DFT results

r2SCAN meta-GGA run on Y8As3PS4 (R-3m) finished: reflectance (450 nm) = 24 %, reflectance (550 nm) = 17 %, reflectance (633 nm) = 6 %, reflectance (650 nm) = 4 %
r2SCAN meta-GGA run on Ga4Ni2LaCa (Amm2) finished: reflectance (450 nm) = 50 %, reflectance (550 nm) = 48 %, reflectance (633 nm) = 51 %, reflectance (650 nm) = 53 %
r2SCAN meta-GGA run on Sn4AgPd3Ca2 (P-4m2) finished: reflectance (450 nm) = 43 %, reflectance (550 nm) = 64 %, reflectance (633 nm) = 73 %, reflectance (650 nm) = 74 %
r2SCAN meta-GGA run on Mg6Ba2Si3 (P-62m) finished: reflectance (450 nm) = 47 %, reflectance (550 nm) = 53 %, reflectance (633 nm) = 45 %, reflectance (650 nm) = 45 %
r2SCAN meta-GGA run on Sn2Ag2Ca2Ba (R-3m) finished: reflectance (450 nm) = 48 %, reflectance (550 nm) = 49 %, reflectance (633 nm) = 49 %, reflectance (650 nm) = 49 %
r2SCAN meta-GGA run on GaCuY (P6_3/mmc) finished: reflectance (450 nm) = 26 %, reflectance (550 nm) = 53 %, reflectance (633 nm) = 63 %, reflectance (650 nm) = 64 %
r2SCAN meta-GGA run on GaAg5Ba6 (Immm) finished: reflectance (450 nm) = 50 %, reflectance (550 nm) = 36 %, reflectance (633 nm) = 29 %, reflectance (650 nm) = 31 %
r2SCAN meta-GGA run on Zn6AgPt2 (C2/m) finished: reflectance (450 nm) = 57 %, reflectance (550 nm) = 63 %, reflectance (633 nm) = 68 %, reflectance (650 nm) = 69 %
r2SCAN meta-GGA run on LaMg3 (P63/mmc) finished: reflectance (450 nm) = 59 %, reflectance (550 nm) = 66 %, reflectance (633 nm) = 65 %, reflectance (650 nm) = 64 %
r2SCAN meta-GGA run on AgZn5Al (C2/c) finished: reflectance (450 nm) = 77 %, reflectance (550 nm) = 75 %, reflectance (633 nm) = 74 %, reflectance (650 nm) = 73 %
r2SCAN meta-GGA run on GaInCu (F-43m) finished: reflectance (450 nm) = 83 %, reflectance (550 nm) = 78 %, reflectance (633 nm) = 63 %, reflectance (650 nm) = 59 %
r2SCAN meta-GGA run on Ag7Mg2Sr3 (R-3m) finished: reflectance (450 nm) = 75 %, reflectance (550 nm) = 79 %, reflectance (633 nm) = 82 %, reflectance (650 nm) = 82 %
r2SCAN meta-GGA run on Al3Co2Fe (P4/mmm) finished: reflectance (450 nm) = 44 %, reflectance (550 nm) = 51 %, reflectance (633 nm) = 51 %, reflectance (650 nm) = 50 %
r2SCAN meta-GGA run on Rh3GeBi2 (Cmc2_1) finished: reflectance (450 nm) = 50 %, reflectance (550 nm) = 50 %, reflectance (633 nm) = 55 %, reflectance (650 nm) = 56 %
r2SCAN meta-GGA run on Y2GeSi (Pmc21) finished: reflectance (450 nm) = 44 %, reflectance (550 nm) = 43 %, reflectance (633 nm) = 41 %, reflectance (650 nm) = 41 %
r2SCAN meta-GGA run on Mg3Rh2AuIn3 (P-62m) finished: reflectance (450 nm) = 47 %, reflectance (550 nm) = 48 %, reflectance (633 nm) = 56 %, reflectance (650 nm) = 57 %
r2SCAN meta-GGA run on Sc4C2BiAs (P-6m2) finished: reflectance (450 nm) = 46 %, reflectance (550 nm) = 50 %, reflectance (633 nm) = 45 %, reflectance (650 nm) = 45 %
r2SCAN meta-GGA run on Y3Co2Sn7 (Cmmm) finished: reflectance (450 nm) = 55 %, reflectance (550 nm) = 57 %, reflectance (633 nm) = 56 %, reflectance (650 nm) = 56 %
r2SCAN meta-GGA run on IrRh2Co (I-4m2) finished: reflectance (450 nm) = 75 %, reflectance (550 nm) = 77 %, reflectance (633 nm) = 77 %, reflectance (650 nm) = 76 %
r2SCAN meta-GGA run on Sr2Pd4Ge3Bi (P-4m2) finished: reflectance (450 nm) = 37 %, reflectance (550 nm) = 63 %, reflectance (633 nm) = 68 %, reflectance (650 nm) = 68 %
r2SCAN meta-GGA run on Al3PdSc2 (P6_3/mmc) finished: reflectance (450 nm) = 45 %, reflectance (550 nm) = 54 %, reflectance (633 nm) = 55 %, reflectance (650 nm) = 56 %
r2SCAN+U run on YbUB2O6 (R-3) finished: reflectance (450 nm) = 11 %, reflectance (550 nm) = 11 %, reflectance (633 nm) = 10 %, reflectance (650 nm) = 10 %
r2SCAN meta-GGA run on Zn2RhLa (Pmmn) finished: reflectance (450 nm) = 51 %, reflectance (550 nm) = 53 %, reflectance (633 nm) = 55 %, reflectance (650 nm) = 55 %
r2SCAN meta-GGA run on In5Ru2Zr4 (P2/m) finished: reflectance (450 nm) = 50 %, reflectance (550 nm) = 54 %, reflectance (633 nm) = 55 %, reflectance (650 nm) = 56 %
r2SCAN meta-GGA run on Mn2WV3 (P4/mmm) finished: reflectance (450 nm) = 53 %, reflectance (550 nm) = 55 %, reflectance (633 nm) = 59 %, reflectance (650 nm) = 59 %
r2SCAN+rVV10 run on Y3P2Te (P6_3/mmc) finished: reflectance (450 nm) = 31 %, reflectance (550 nm) = 27 %, reflectance (633 nm) = 25 %, reflectance (650 nm) = 24 %
r2SCAN meta-GGA run on GaPt2Y (P6_3/mmc) finished: reflectance (450 nm) = 46 %, reflectance (550 nm) = 47 %, reflectance (633 nm) = 55 %, reflectance (650 nm) = 56 %
r2SCAN meta-GGA run on BaLa (P4/nmm) finished: reflectance (450 nm) = 60 %, reflectance (550 nm) = 59 %, reflectance (633 nm) = 60 %, reflectance (650 nm) = 61 %
r2SCAN+rVV10 run on AlPr3N (Pm-3m) finished: reflectance (450 nm) = 51 %, reflectance (550 nm) = 59 %, reflectance (633 nm) = 58 %, reflectance (650 nm) = 56 %
r2SCAN meta-GGA run on RuNi2La4 (I-42d) finished: reflectance (450 nm) = 59 %, reflectance (550 nm) = 61 %, reflectance (633 nm) = 62 %, reflectance (650 nm) = 61 %
r2SCAN meta-GGA run on Pt4La2B (P2_1/m) finished: reflectance (450 nm) = 47 %, reflectance (550 nm) = 47 %, reflectance (633 nm) = 51 %, reflectance (650 nm) = 52 %
r2SCAN+rVV10 run on BiSnAu2Ba (I-4m2) finished: reflectance (450 nm) = 42 %, reflectance (550 nm) = 50 %, reflectance (633 nm) = 64 %, reflectance (650 nm) = 65 %